Task: estimate the r²SCAN on r²SCAN+rVV10 geometries result for P in place of N at the 180° domain wall on (10-10) in wurtzite AlN (the zigzag inversion boundary IDB*, charge 0, one defect per 185 Å² of wall, wall moving held flat) (remark: not checked against measurements).
Answer: domain-wall step barrier through the defect, easier direction 5.939 eV, E_a for the wall step through the defect, harder direction 5.998 eV, overall activation energy for the domain wall to cross the defect, easier direction 6.092 eV, overall activation energy for the domain wall to cross the defect, harder direction 6.130 eV and energy barrier for moving the defect-free domain wall over the same wall area 6.017 eV

Task: estimate the PBE0-D3(BJ) on r²SCAN+rVV10 geometries result for the reaction Si-Si + HBr → Si-Br + H-Si of one molecule with one Si-Si bond in hydrogenated a-SiC containing 42 atom % H (Si40C44H60 supercell) (at one 2.39 Å bond picked for a low transition state, for a low product and as typical, with the attacked Si bonded to 2 C and 2 Si, and the leaving Si to 1 H, 2 C and 1 Si at angles of 98°, 116° and 116° to the bond) (remark: not checked against measurements; the glass is a bond-switching model).
Answer: E(pre-reaction complex) − E(empty glass) − E(free molecule) 0.21 eV

Task: estimate the RPBE on r²SCAN geometries result for interstitially incorporated In in amorphous Ta36Si14N50 (initially placed in the largest voids and relaxed, averaged over sites) (remark: the same calculation in r2SCAN missed its lab check; a learned potential made the glass; other atoms move most in some hops; the glass settled further at some sites; an estimate, as the glass settled further at some sites; single hops understate the barrier to diffusion).
Answer: solution energy at the saddle point of the lowest-barrier hop, relative to bulk In 3.55 eV

Task: estimate the r²SCAN+rVV10 result for substitutional Ir on the Cd site in cadmium telluride (CdTe) (remark: this charge state isn't settled).
Answer: Q_Bader(Ir), q = +1 -0.24 e